{"compound": "CaLaCu2As2", "space_group": "P-3m1", "system": "on the lattice of CaLaPd2As2", "method": "DFT-HSE06", "lowest q = 0 optical phonon frequency ν_opt (minus sign if imaginary) [cm-1]": 85.55}
{"compound": "Mg4LaCd", "space_group": "P4/mmm", "method": "PET-OMAD-S (machine-learned potential)", "lowest q = 0 optical phonon frequency ν_opt (minus sign if imaginary) [cm-1]": 64.83}
{"compound": "tetragonal BSi₂As", "space_group": "I4̄2d, No. 122", "system": "pressure: 4.5 GPa", "method": "DFT-r2SCAN", "lowest q = 0 optical phonon frequency ν_opt (minus sign if imaginary) [cm-1]": 156.2}
{"compound": "tetragonal LiCd₂GaTe₄", "space_group": "I4̄2m, No. 121", "method": "DFT-r2SCAN", "lowest q = 0 optical phonon frequency ν_opt (minus sign if imaginary) [cm-1]": 43.48}
{"compound": "monoclinic Al₂B₂SbAs₃", "space_group": "Cm, No. 8", "method": "DFT-r2SCAN", "lowest q = 0 optical phonon frequency ν_opt (minus sign if imaginary) [cm-1]": 39.83}
{"compound": "L12 CrNi₃", "method": "DFT-r2SCAN", "lowest q = 0 optical phonon frequency ν_opt (minus sign if imaginary) [cm-1]": 221.1}
{"compound": "monoclinic CoInSi", "space_group": "P2₁/m, No. 11", "system": "+1% (010) biaxial strain", "method": "DFT-r2SCAN", "lowest q = 0 optical phonon frequency ν_opt (minus sign if imaginary) [cm-1]": 108.9}
{"compound": "monoclinic Li₂BaCdSb₂", "space_group": "C2/m, No. 12", "method": "DFT-HSE06", "lowest q = 0 optical phonon frequency ν_opt (minus sign if imaginary) [cm-1]": 50.58}